Simulation summary

When Pt3Bi2S2 (platinum bismuth sulfide) [#199] (after r2SCAN structural relaxation) is calculated with r²SCAN+SOC + Boltzmann transport with a constant relaxation time (remark: the same calculation in r2SCAN missed its lab check on Hall coefficients for a constant mean free path), the ordinary RH at 295 K (low-field limit, negative if electron-like) is 9.65 ×10⁻¹⁰ m³/C.
We ran HSE06 + Boltzmann transport with a constant relaxation time on intermetallic Lu3Ni8Al [#194] (after r2SCAN structural relaxation) (remark: the same calculation in r2SCAN missed its lab check on Hall coefficients for a constant mean free path) and found that its normal Hall coefficient at 295 K (low field along a, negative for n-type conduction) is -1.92 ×10⁻¹⁰ m³/C, its low-field ordinary Hall coeff. (295 K, B ∥ c, n-type negative) is 3.97 ×10⁻¹⁰ m³/C and its ordinary ⟨RH⟩ (295 K, B → 0, orientation average) is 0.042 ×10⁻¹⁰ m³/C.
We ran r²SCAN + Boltzmann transport with a constant relaxation time on intermetallic LaPtAl [#62] (r²SCAN geometry, b < a < c setting) (remark: this method missed its lab check on Hall coefficients for a constant mean free path; the mean Hall coefficient's sign depends on the scattering that is assumed) and found that its normal Hall coefficient at 295 K (low field along a, negative for n-type conduction) is 11.7 ×10⁻¹⁰ m³/C, its weak-field ordinary Hall coefficient at 295 K with the magnetic field along the b axis is -10.6 ×10⁻¹⁰ m³/C, its low-field ordinary Hall coeff. (295 K, B ∥ c, n-type negative) is 5.89 ×10⁻¹⁰ m³/C and its ordinary ⟨RH⟩ (295 K, B → 0, orientation average) is 2.33 ×10⁻¹⁰ m³/C.
When L12 TiIr3 [Pm-3m] (r2SCAN structure) is calculated with r²SCAN+SOC + Boltzmann transport with a constant relaxation time (remark: the same calculation in r2SCAN missed its lab check on Hall coefficients for a constant mean free path), the ordinary RH at 295 K (low-field limit, negative if electron-like) is 1.62 ×10⁻¹⁰ m³/C.
We ran LAK + Boltzmann transport with a constant relaxation time on B2 YAl (after r2SCAN structural relaxation) (remark: the same calculation in r2SCAN missed its lab check on Hall coefficients for a constant mean free path) and found that its ordinary RH at 295 K (low-field limit, negative if electron-like) is -6.11 ×10⁻¹⁰ m³/C.
We ran r²SCAN + Boltzmann transport with a constant mean free path on Li2Rh3B2 (lithium rhodium boride) [#55] (r²SCAN meta-GGA geometry, axes labelled b, a, c from longest to shortest) (remark: this method missed its lab check; the mean Hall coefficient's sign depends on the scattering that is assumed; the bands' parts of the mean Hall coefficient nearly cancel, so unequal scattering could change even its sign) and found that its normal Hall coefficient at 295 K (low field along a, negative for n-type conduction) is 5.75 ×10⁻¹⁰ m³/C, its weak-field ordinary Hall coefficient at 295 K with the magnetic field along the b axis is 4.69 ×10⁻¹⁰ m³/C, its low-field ordinary Hall coeff. (295 K, B ∥ c, n-type negative) is -9.11 ×10⁻¹⁰ m³/C and its ordinary ⟨RH⟩ (295 K, B → 0, orientation average) is 0.444 ×10⁻¹⁰ m³/C.
When InTaS2 (indium tantalum sulfide) [#194] (after r2SCAN structural relaxation) is calculated with PBEsol + Boltzmann transport with a constant mean free path (remark: the same calculation in r2SCAN missed its lab check; without dispersion, so weakly bound layers or chains may lie too far apart; so anisotropic that a polycrystal's value can lie far from the mean), the normal Hall coefficient at 295 K (low field along a, negative for n-type conduction) is 4.24 ×10⁻¹⁰ m³/C, the low-field ordinary Hall coeff. (295 K, B ∥ c, n-type negative) is -3.75 ×10⁻¹⁰ m³/C and the ordinary ⟨RH⟩ (295 K, B → 0, orientation average) is 1.58 ×10⁻¹⁰ m³/C.
When Rh2Si [Pnma] (r2SCAN structure, axes b < a < c) is calculated with r²SCAN + Boltzmann transport with a constant relaxation time (remark: this method missed its lab check on Hall coefficients for a constant mean free path), the normal Hall coefficient at 295 K (low field along a, negative for n-type conduction) is 0.667 ×10⁻¹⁰ m³/C, the weak-field ordinary Hall coefficient at 295 K with the magnetic field along the b axis is -2.64 ×10⁻¹⁰ m³/C, the low-field ordinary Hall coeff. (295 K, B ∥ c, n-type negative) is -2.97 ×10⁻¹⁰ m³/C and the ordinary ⟨RH⟩ (295 K, B → 0, orientation average) is -1.65 ×10⁻¹⁰ m³/C.
We ran LAK + Boltzmann transport with a constant relaxation time on L12 NbIr3 (after r2SCAN structural relaxation) (remark: the same calculation in r2SCAN missed its lab check on Hall coefficients for a constant mean free path) and found that its ordinary RH at 295 K (low-field limit, negative if electron-like) is 3.40 ×10⁻¹⁰ m³/C.
When RhGa3 [Cmcm] (r2SCAN structure, axes a < c < b) is calculated with r²SCAN+SOC + Boltzmann transport with a constant relaxation time (remark: the same calculation in r2SCAN missed its lab check on Hall coefficients for a constant mean free path), the normal Hall coefficient at 295 K (low field along a, negative for n-type conduction) is 5.32 ×10⁻¹⁰ m³/C, the weak-field ordinary Hall coefficient at 295 K with the magnetic field along the b axis is 2.96 ×10⁻¹⁰ m³/C, the low-field ordinary Hall coeff. (295 K, B ∥ c, n-type negative) is 2.33 ×10⁻¹⁰ m³/C and the ordinary ⟨RH⟩ (295 K, B → 0, orientation average) is 3.54 ×10⁻¹⁰ m³/C.
When intermetallic CaIn [#139] (after r2SCAN structural relaxation) is calculated with PBEsol + Boltzmann transport with a constant relaxation time (remark: the same calculation in r2SCAN missed its lab check on Hall coefficients for a constant mean free path; a component's sign depends on the scattering that is assumed; so anisotropic that a polycrystal's value can lie far from the mean), the normal Hall coefficient at 295 K (low field along a, negative for n-type conduction) is 1.10 ×10⁻¹⁰ m³/C, the low-field ordinary Hall coeff. (295 K, B ∥ c, n-type negative) is -0.268 ×10⁻¹⁰ m³/C and the ordinary ⟨RH⟩ (295 K, B → 0, orientation average) is 0.641 ×10⁻¹⁰ m³/C.
We ran r²SCAN+SOC + Boltzmann transport with a constant mean free path on trigonal BaSi2 (after r2SCAN structural relaxation) (remark: the same calculation in r2SCAN missed its lab check) and found that its normal Hall coefficient at 295 K (low field along a, negative for n-type conduction) is -0.160 ×10⁻¹⁰ m³/C, its low-field ordinary Hall coeff. (295 K, B ∥ c, n-type negative) is -3.29 ×10⁻¹⁰ m³/C and its ordinary ⟨RH⟩ (295 K, B → 0, orientation average) is -1.20 ×10⁻¹⁰ m³/C.